Calculated properties

Crystal & Case & Theory & Remark & Result \\
\hline
5-layer WS2 stacked AbA BcB CbC AcA CaC from bottom to top & atomic planes listed from the bottom, A/B/C for anions and a/b/c for cations & optB86b-vdW & not checked against measurements; this method probably binds layers somewhat too strongly & interlayer binding energy (per interface) 25.26 meV/Å² \\
parallel bilayer of H-WTe2 on ZrS2 sliding from AbC AbA to AbC BcB stacking & site order bottom to top, uppercase = anion, coherently strained layers & optB86b-vdW & not checked against measurements; rough, as the gap is nearly or fully closed; sensitive to the choice of valence shells & interlayer binding energy (in AbC AbA stacking) 25.42 meV/Å²; sliding barrier (out of AbC AbA stacking) 26.88 meV per unit cell; sliding barrier per area (out of AbC AbA stacking) 2.415 meV/Å²; sliding barrier (out of AbC BcB stacking) 9.45 meV per unit cell; peak interlayer shear stress (out of AbC AbA stacking) 530 MPa \\